Formula & Symmetry & System & Functional & Remark & Result \\
\hline
rhombohedral Tl$_5$Ag$_2$Na$_5$ & R$\bar{3}$m & - & DFT (r2SCAN) & - & heat of formation -0.09 eV per atom \\
cubic CdPd$_3$H & Pm$\bar{3}$m & - & isotropic Eliashberg theory in r2SCAN & - & T$_c$ (isotropic Migdal–Eliashberg) 1.8 K \\
monoclinic Nb$_2$O$_{13}$Se$_4$ & Pc & - & r2SCAN+rVV10 & - & heat of formation -1.57 eV per atom \\
tetragonal Pt$_7$ZrSr$_2$Ge$_3$ & I$\bar{4}$m2 & (116) surface & DFT (r2SCAN) & - & specific surface energy 1.17 J/m² \\
trigonal Sn$_2$CuCoZr$_2$ & P3m1 & - & DFT (r2SCAN) & - & max. atomic moment 0.75 Bohr magnetons; saturation magnetization 0.00 T; Fermi-level spin polarization magnitude 0.00 %; lowest energy among non-FM spin configurations, referenced to FM -7 meV per magnetic atom \\
tetragonal CoFe$_4$Si & P4/mmm & (001) surface & DFT (r2SCAN) & - & E$_{vac}$ − E$_F$ 4.75 eV \\
Zr3AlN & Cmcm & - & DFT (r2SCAN) & - & calculated electronic band gap 0.00 eV \\
orthorhombic Sr$_2$F$_5$ & Ibam & - & DFT (r2SCAN) & - & shear modulus G 39 GPa; Young's modulus (Y) 99 GPa \\
orthorhombic HfScSi$_2$ & Amm2 & - & DFT (r2SCAN) & - & volume 17.4 Å³/atom \\
monoclinic Ti$_5$O$_2$ & C2/m & - & DFT (r2SCAN) & - & Young's modulus (Y) 252 GPa \\
orthorhombic Tb$_2$TeS$_2$ & Immm & - & hybrid DFT (HSE06) & 4f levels left out & calculated smallest direct band-gap energy E$_g$,dir 2.99 eV \\
monoclinic TaHfSrNaO$_6$ & Pc & - & hybrid DFT (HSE06) & - & calculated smallest direct band-gap energy E$_g$,dir 4.94 eV \\
trigonal Be$_2$MgAs$_2$ & P$\bar{3}$m1 & (0001) surface & DFT (r2SCAN) & - & specific surface energy 0.47 J/m² \\
BaAsF & P21/m & - & hybrid DFT (HSE06) & - & calculated smallest direct band-gap energy E$_g$,dir 0.63 eV \\
rhombohedral Th$_3$Pr$_2$ & R$\bar{3}$m & - & r2SCAN, from the optical spectrum & - & ω$_p$,intra 4.61 eV \\
Sc2TeO6 & P321 & - & DFT (r2SCAN) & - & highest directional κ$_L$ at room temperature (r2SCAN) 7.87 W m-1 K-1 \\
tetragonal Zr$_3$Ba$_4$O$_{10}$ & I4/mmm & - & r2SCAN+rVV10 & - & heat of formation -3.59 eV per atom \\
tetragonal ordered Mg$_{0.25}$Cd$_{0.25}$Zn$_{0.5}$S & I$\bar{4}$2m & - & Boltzmann equation in r2SCAN+rVV10 & - & r2SCAN BTE coherent share of κ$_{lat}$ at room temperature 1.09 %; lattice thermal conductivity anisotropy κ$_{max}$/κ$_{min}$ at room temperature (dispersion-corrected r2SCAN) 1.17; lowest directional κ$_L$ at room temperature (r2SCAN+vdW) 9.64 W m-1 K-1; mean phonon Γ/ω (r2SCAN+vdW, 300 K) 1.3 %; orientation-averaged phonon thermal conductivity at room temperature from r²SCAN Boltzmann transport calculations 10.74 W m-1 K-1 \\
beta-TaON & - & - & BSE on r2SCAN & - & O K-edge linear dichroism 1.13 Mb; Bethe-Salpeter exciton binding energy E$_b$ of the first O 1s absorption peak 0.0 eV \\
monoclinic TiMg$_3$BaN$_4$ & Cm & - & r2SCANh & without LO-TO splitting & ω$_{max}$(Γ) 767 1/cm \\
Sc2O2Se & P-3m1 & (01-11) surface & DFT (r2SCAN) & - & ionisation energy 4.92 eV \\
tetragonal SnMgCu$_2$Te$_4$ & I$\bar{4}$2m & (001) surface & r2SCAN+rVV10 & - & ionisation energy 4.94 eV \\
monoclinic FeCuPr$_2$O$_6$ & P2$_1$/c & - & Boltzmann equation in the hybrid HSE06 & - & relative coherence contribution to the lattice thermal conductivity at room temperature (BTE, HSE06) 8.99 %; average frequency-normalised phonon broadening at room temperature at the HSE06 level 2.5 % \\
WC-type WN & - & (10$\bar{1}$2) surface & DFT (r2SCAN) & - & specific surface energy 1.31 J/m² \\